compound	method	remark	log10 k<sub>f</sub>(200 °C) in s⁻¹	log10 k<sub>f</sub>(300 °C) in s⁻¹	log10 k<sub>f</sub>(400 °C) in s⁻¹	log10 of the probability of reaction per surface impingement from the gas at 300 °C
the reaction SiI3CH2CHCH2* → CH2CHCH2* + SiI3* on Si-terminated MnP-type RhSi(011) (axes b < a < c)	harmonic transition-state theory on rev-vdW-DF2	this method missed its lab check on barriers; a reactant or product has no intact minimum	4.7	6.4	7.5	-1.0